Calculated properties

Calculations on gas-phase negative ion formation via e⁻ + InFI → InI + F⁻ with B2GP-PLYP-D3(BJ)//ωB97X-D3(BJ) (remark: not checked against measurements) yield a thermochemical threshold at 0 K of -0.58 eV.

With ωB97M-V//ωB97X-D3(BJ), we obtain for the gas-phase reaction TaI⁻ → Ta⁻ + I (remark: not checked against measurements; includes a large, rough spin-orbit shift; an atom's spin-orbit lowering may be too small) a fragmentation energy at 0 K of 4.32 eV.

Calculations on the band of the Si-O stretch of O bonded to two In and Si (one mode per cell) at the reacting site after the step O-H* + SiMe3(NMe2) → O-SiMe3* + HNMe2 on In$_{2}$O$_{3}$(111) (bixbyite, hydroxylated, 3.4 bridging OH/nm²) (1.8 nm² cell) with rev-vdW-DF2 (remark: the product may have lower forms) yield a mean bond distance of the stretching bonds of 1.657 angstrom.

Calculations on the SnCl$_{2}$ + Cl channel of gas-phase SnCl$_{3}$ dissociation with ωB97M-V//ωB97X-D3(BJ) (remark: not checked against measurements) yield a D_0 of 1.85 eV.

With PBE0-D4//rev-vdW-DF2, we obtain for the sublimation 1/2 Ga2(NEt2)2(tBu)2Cl2(s) → GaC8ClH19N(g) (molecular crystal, space group P-1, 1 formula unit per primitive cell) (remark: the same calculation in rev-vdW-DF2 missed its lab check on differences between like compounds) a static-lattice sublimation energy of 167.3 kJ mol⁻¹ and a sublimation enthalpy ΔH$_{sub}$ at 298 K of 161.6 kJ mol⁻¹.

With scalar-relativistic r²SCAN, we obtain for the Be–Tc pair (neutral atoms, isolated) (lowest electronic state found, classical scattering by the repulsive part of the potential, Tc striking Be at rest, by laboratory energy) (remark: not checked against measurements) a nuclear stopping cross section at 1186 eV of 398 eV Å², a nuclear stopping cross section at 3559 eV of 656 eV Å², a nuclear stopping cross section at 11864 eV of 977 eV Å² and a nuclear stopping cross section at 35592 eV of 1210 eV Å².

With LAK + Boltzmann transport with a constant relaxation time, we obtain for D0a NbNi$_{3}$ (r2SCAN structure, axes a < c < b) (remark: the same calculation in r2SCAN missed its lab check on Hall coefficients for a constant mean free path; a component's sign depends on the scattering that is assumed; so anisotropic that a polycrystal's value can lie far from the mean) an ordinary R$_{H}$ at 295 K (H ∥ a, low-field limit, negative if electron-like) of 8.30 ×10⁻¹⁰ m³/C, an ordinary low-field Hall coefficient R$_{H}$ for B ∥ b at 295 K (negative for electrons) of 4.59 ×10⁻¹⁰ m³/C, a low-field ordinary R$_{H}$ (295 K, H ∥ c) of 2.77 ×10⁻¹⁰ m³/C and a directional mean of the ordinary Hall coefficient for ω$_{cτ}$ ≪ 1 at 295 K (R$_{H}$ < 0 for electrons) of 5.22 ×10⁻¹⁰ m³/C.

With harmonic transition-state theory on r²SCAN+rVV10//rev-vdW-DF2, we obtain for the loss of one H atom from adsorbed CH$_{3}$CH$_{2}$CH$_{2}$CH to the Rh(111) surface, leaving CH$_{3}$CH$_{2}$CH$_{2}$C* and H* (remark: the same calculation in rev-vdW-DF2 missed its lab check on barriers; the slab's lower magnetic state isn't used) a log10(k$_{f}$/s⁻¹) at 200 °C of 13.0, a log10(k$_{f}$/s⁻¹) at 300 °C of 13.1, a log10(k$_{f}$/s⁻¹) at 400 °C of 13.1 and a log10 of the reverse reaction rate per site in s⁻¹ at unit coverages and 300 °C of 5.2.